DFT results

At the RPBE on r2SCAN geometries level, one impact of a neutral 14.3 eV Xe atom on clean Pt(111) (projectile launched 45° from the normal, aimed to miss one top-layer platinum atom by 0.94 Å and another by 1.90 Å, 0 K substrate, taken when the projectile feels the strongest force) (remark: not checked against measurements; one trajectory, not a mean) shows an E_pot relative to the resting slab plus the isolated projectile of 6.17 eV.

According to r2SCAN+rVV10 on r2SCAN geometries, one impact of a neutral 25 eV Ar atom on Si(100)-(2×1):F with one F per dimer Si atom (incident along the normal, aimed at a point 0.1 Å from the middle of the widest gap between the top atoms, on a line that passes 1.89 Å from Si 1.2 Å below the top and 0.15 Å from Si 2.5 Å below the top, slab at 0 K, at the moment of the greatest force on the projectile) (remark: not checked against measurements; one trajectory, not a mean) has an E_pot relative to the resting slab plus the isolated projectile of 13.76 eV.

At the PBEsol on r2SCAN geometries level, one impact of a neutral 15 eV He atom on clean W(100) (incident along the normal, on a line that passes 1.08 Å from W at the top and 1.44 Å from W 1.5 Å below the top, slab at 0 K, at the moment of the greatest force on the projectile) (remark: not checked against measurements; one trajectory, not a mean) shows an E_pot relative to the resting slab plus the isolated projectile of 11.28 eV.

At the r2SCAN level, one impact of a neutral 25 eV Ar atom on bare monoclinic HfO2(-111) (incident along the normal, on a line that passes 0.80 Å from O 1.2 Å below the top and 1.59 Å from Hf 1.2 Å below the top, slab at 0 K, at the moment of the greatest force on the projectile) (remark: not checked against measurements; one trajectory, not a mean) shows an E_pot relative to the resting slab plus the isolated projectile of 13.07 eV.